First-principles data

We ran DD-PBE0 on interstitial O in amorphous In-Zn oxide (In:Zn = 5:1) (at a site where it rests at charge 0 as a peroxide ion, with O bonded to Zn at 1.98 Å, Zn at 2.05 Å, In at 2.22 Å, and O bonded to Zn at 2.01 Å, In at 2.42 Å, In at 2.44 Å) (remark: a learned potential made the glass; not checked against measurements, and a related check on crystals missed; a single hole may be bound too weakly; one site in one model; includes a lasting rearrangement of the glass; a lower form of another sort isn't counted) and found that its transition level below conduction band (-1/-2) is 1.34 eV and its transition level above valence band (-1/-2) is 1.20 eV.

We ran HSE06 (relaxed in HSE06) on interstitial O in amorphous Ga2O3 (at a site where it rests at charge 0 as a peroxide ion, with O bonded to Ga at 1.93 Å, Ga at 1.95 Å, and O bonded to Ga at 1.93 Å) (remark: a learned potential made the glass; not checked against measurements, and a related check on crystals missed; the RPA puts such levels lower in energy; one site in one model; includes a lasting rearrangement of the glass) and found that its transition level below conduction band (0/-2) is 1.63 eV.